DFT results

Compound & Symmetry & Functional & Remark & ΔH$_f$ [eV per atom] \\
\hline
Hf2AuAl & I4/mmm & LDA & - & -0.48 \\
ZrAg$_5$ & #123 & PBEsol & - & -0.03 \\
VAu & #123 & vdW-DF-cx & doubtful: it includes the strain energy of another functional's geometry & 0.09 \\
BaAsP$_2$ & #2 & LDA & doubtful: it includes the strain energy of another functional's geometry & -0.67 \\
Zr2PdAuGa4 & Amm2 & PBEsol & - & -0.61 \\
Fe9Co2Ni & P4/mmm & r2SCAN & - & -0.11 \\
RhNiAl & #69 & r2SCAN & doubtful: it includes the strain energy of another functional's geometry & -0.28 \\
Mn$_2$AlInN & #123 & HSE06 & doubtful: it includes the strain energy of another functional's geometry & 0.00 \\
SbSiSe & #129 & PET-MAD-S 1.6 (machine-learned potential) & doubtful: it includes the strain energy of another functional's geometry & 0.27 \\
Sc$_4$CAs$_2$ & #139 & r2SCAN+SOC & - & -1.14 \\
LiBrF$_6$ & #166 & PBEsol & - & -1.38 \\
La$_2$GaTe & #166 & SevenNet-l3i5 (machine-learned potential) & doubtful: it relaxed to a cell whose proportions differ from the given one's by over 8% & -1.05 \\
Mn5Au3 & P4/mmm & LDA & not the ground state; doubtful: it includes the strain energy of another functional's geometry & 0.45 \\
Fe4Ir2GaSi & P-4m2 & HSE06 & - & -0.42 \\
ScNbP$_2$ & #123 & HSE06 & doubtful: it includes the strain energy of another functional's geometry & -1.17 \\
VIr$_4$Si$_5$ & #156 & PBEsol & - & -0.52 \\